1. monoclinic Ca2 O6 Ru1 Sc1 (P2₁/c, monoclinic): r2SCAN mean atomic volume 12 Å3/atom
2. monoclinic Al1 Li3 Mo2 O6 (C2/m, monoclinic): r²SCAN+U ΔEf -2.3 eV per atom
3. Ti4Ni3 (P6/mmm): r2SCAN crystal density 6.43 g/cm³, E_coh 4.99 eV per atom, D(EF) 0.901 per eV per atom
4. orthorhombic Bi2 Ca1 Sr3 (Immm, orthorhombic): r2SCAN shear modulus G 22.8 GPa, Young modulus 55 GPa
5. tetragonal Li1 S1 Tl1 (P4/nmm, tetragonal): r2SCAN ΔEf -0.9 eV per atom
6. rhombohedral Ba1 O5 Sr4 (R3̄m, rhombohedral): HSEsol ΔEf -2.8 eV per atom
7. hexagonal As3 Cl1 O12 Pb5 (P6₃/m, hexagonal): r²SCAN+rVV10 net spin moment 0.0 μB/atom
8. Eu2GaO4 (I4/mmm): r²SCAN+rVV10 ΔEf -3.0 eV per atom
9. HgTe (F-43m): r2SCAN net spin moment 0.0 μB/atom
10. rhombohedral Mn5 O32 Re6 Sr7 (R3, rhombohedral): a learned potential, on a structure that the potential relaxed and DFT didn't V_MLIP (MLIP-relaxed geometry, not DFT-relaxed) 13.74 Å3/atom, MLFF formation energy E_form of the MLFF-optimised structure without DFT re-optimisation -2.249 eV per atom, ML-potential decomposition energy (negative if stable, structure relaxed by the potential and not by DFT) 53 meV/atom
11. cubic Fe1 Tc1 Zr2 (Fm3̄m, cubic): r2SCAN mean atomic volume 17 Å3/atom
12. monoclinic Cl6 Fe1 K2 Li1 (P2₁/c, monoclinic): r²SCAN+U+rVV10 crystal density 2.51 g/cm³